Calculated properties

| Crystal | Space group | Theory | ScMnRh₂–ScMnNi₂ mixing energy (P4/mmm endmembers as reference) [meV/atom] | Polycrystalline Poisson's ratio ν (Hill average) | Aggregate compressional wave velocity VP [km/s] | Shear sound speed (polycrystalline) [km/s] | Elastic-constant Debye temperature TD [K] |
|---|---|---|---|---|---|---|---|
| Sc2Mn2NiRh3 | Fmmm | PBEsol | 3.030 | 0.323 | 5.543 | 2.832 | 388.1 |